Formula  Symmetry  Method  Result
monoclinic Fe2CoPd  C2/m, no. 12  PET-OMat-S (machine-learned potential)  highest zone-centre vibration of the computed cell 286.8 cm⁻¹
NaAcSbH  P-6m2  DFT-PBEsol  highest zone-centre vibration of the computed cell 877.4 cm⁻¹
KMnO2  P2/c  MACE-MPA-0 (machine-learned potential)  highest zone-centre vibration of the computed cell 530.1 cm⁻¹
monoclinic Hg3STeSe  P21, no. 4  optPBE-vdW  highest zone-centre vibration of the computed cell 233.2 cm⁻¹; energy of mixing from Hg3SSe2 and Hg3STe2 in the Cmc21 structure 1.675 meV/atom